Sn2SSe (space group R-3m), -3% biaxial strain in the (10-10) plane
functional: TPSS
strain-induced change in total energy: 11.14 meV/atom
direction-averaged in-plane stress σip (positive for tension): -2.208 GPa

RuSi₂ (space group Fm3̄m, #225), constrained to the CoSi₂ lattice
functional: PBEsol
density of electronic states g(E) within roughly 0.2 eV on either side of the Fermi level: 0.576 states/eV per atom
mean carrier speed at the Fermi energy: 6.660 10⁵ m/s